First-principles data

compound; space group; case; method; mean electron effective mass [electron masses]
tetragonal AlGaZnS4; I-4; under 1 GPa; DFT-PBEsol; 0.28